Formula	Space group	Case	Functional	Result	observed
rhombohedral LiOs2CuO6	R32, no. 155	Ni on the Cu site (Ni_Cu), 1 in 4	DFT (PBE)	substitution energy 0.05 eV	-
tetragonal HfZrCN	P4/mmm, no. 123	(110)-oriented surface, 6.9 Å film	DFT (PBEsol)	density of states within about 0.2 eV of the Fermi level 0.254 states/eV per atom	-
α-quartz SiO2	-	(0001)-oriented surface, 9.1 Å film	DFT-LDA	ionization energy 8.37 eV	SiO2 (amorphous): ionisation energy = 9.4 eV
rhombohedral GaAlPSb	R3m, no. 160	(11-20)-oriented surface, 6.2 Å film	DFT-LDA	computed band gap 0.15 eV	-